We ran rev-vdW-DF2 on subsurface phosphorus occupying an interstitial position in Pd(100) (1.6 P atoms/nm², lowest-energy site within 2.15 Å below the surface) (remark: a host atom moved far off its site; metastable, as a structure with a displaced host atom lies lower) and found that its height of P above the clean surface's top atoms is -0.85 Å, its distance from P to the nearest Pd is 2.13 Å and its Bader charge of P is 0.53 e.